Simulation summary

PuRu3B2 (P6/mmm) by r²SCAN (remark: doubtful) -> Voigt–Reuss–Hill shear modulus 104.8 GPa, polycrystalline Young's modulus (Hill) 273.1 GPa, C11 369.8 GPa, C12 157.8 GPa, C13 163.9 GPa, C33 375.9 GPa
SrCaCd2O4 (I4/mmm) by PET-OMat-S (machine-learned potential) -> Voigt–Reuss–Hill shear modulus 30.22 GPa, polycrystalline Young's modulus (Hill) 81.24 GPa, C11 266.2 GPa, C12 89.68 GPa, C13 3.50 GPa, C33 134.1 GPa
Hf3Nb2O10 (R-3m) by PET-OMat-S (machine-learned potential) -> Voigt–Reuss–Hill shear modulus 125.9 GPa, polycrystalline Young's modulus (Hill) 322.6 GPa, C11 404.6 GPa, C12 141.5 GPa, C13 188.9 GPa, C33 359.9 GPa
Zr2TiWN4 (C2/m) by PET-OMat-S (machine-learned potential) -> Voigt–Reuss–Hill shear modulus 129.5 GPa, polycrystalline Young's modulus (Hill) 335.9 GPa, ν (Hill average) 0.296, polycrystalline longitudinal sound velocity 7.090 km s⁻¹, polycrystalline shear wave velocity 3.813 km s⁻¹, Θ_D (elastic) 570.7 K
RuCu3Al6 (P3m1) by PET-OMat-S (machine-learned potential) -> Voigt–Reuss–Hill shear modulus 62.10 GPa, polycrystalline Young's modulus (Hill) 157.3 GPa, C11 190.9 GPa, C12 84.57 GPa, C13 53.00 GPa, C33 250.8 GPa
Fe5CoNi6 (Immm) by PET-OMat-S (machine-learned potential) -> Voigt–Reuss–Hill shear modulus 85.06 GPa, polycrystalline Young's modulus (Hill) 219.6 GPa, ν (Hill average) 0.291, polycrystalline longitudinal sound velocity 5.800 km s⁻¹, polycrystalline shear wave velocity 3.150 km s⁻¹, Θ_D (elastic) 468.4 K
MgHg2S2Se (I4mm) by PET-OMAD-S (machine-learned potential) -> Voigt–Reuss–Hill shear modulus 28.18 GPa, polycrystalline Young's modulus (Hill) 74.10 GPa, C11 122.2 GPa, C12 63.38 GPa, C13 45.74 GPa, C33 74.17 GPa
CdCrSi4O10 (P4/ncc) by PBEsol -> Voigt–Reuss–Hill shear modulus 28.07 GPa, polycrystalline Young's modulus (Hill) 77.92 GPa, C11 216.4 GPa, C12 105.8 GPa, C13 74.40 GPa, C33 140.2 GPa
AgCo4Ni3 (C2/m) by SevenNet-l3i5 (machine-learned potential) -> Voigt–Reuss–Hill shear modulus 74.68 GPa, polycrystalline Young's modulus (Hill) 198.5 GPa, ν (Hill average) 0.329, polycrystalline longitudinal sound velocity 5.658 km s⁻¹, polycrystalline shear wave velocity 2.857 km s⁻¹, Θ_D (elastic) 419.0 K
Cu5Hg (Cmmm) by MACE-MPA-0 (machine-learned potential) -> Voigt–Reuss–Hill shear modulus 38.52 GPa, polycrystalline Young's modulus (Hill) 104.1 GPa, ν (Hill average) 0.351, polycrystalline longitudinal sound velocity 3.983 km s⁻¹, polycrystalline shear wave velocity 1.910 km s⁻¹, Θ_D (elastic) 268.0 K
ε-InSe (P-6m2) by PET-MAD-S 1.6+D3(BJ) (machine-learned potential) -> Voigt–Reuss–Hill shear modulus 15.46 GPa, polycrystalline Young's modulus (Hill) 39.40 GPa, relative total energy (P63/mmc phase taken as zero) 2.74 meV per atom, ν (Hill average) 0.275
Fe2PtNiSi4 (Amm2) by PET-OMat-S (machine-learned potential) -> Voigt–Reuss–Hill shear modulus 69.60 GPa, polycrystalline Young's modulus (Hill) 184.8 GPa, ν (Hill average) 0.327, polycrystalline longitudinal sound velocity 5.815 km s⁻¹, polycrystalline shear wave velocity 2.947 km s⁻¹, Θ_D (elastic) 425.2 K